Task: estimate the DFT-r2SCAN result for cubic LiSiB in F-43m.
Answer: mean atomic volume 10 A^3/atom

Q: What does r2SCAN+rVV10 give for PtC4N2H16Cl6 in Immm?
A: The mean atomic volume is 13 A^3/atom.